Simulation summary

At the r2SCAN+SOC level, a neutral vacancy on the Nb sublattice (next to 2 Ge and 8 Si) in monoclinic NbWGeSi₃ [Pm] (24-atom cell, from the pure elements) (remark: doubtful: it includes the strain energy of another functional's geometry) shows a defect formation energy of 3.90 eV.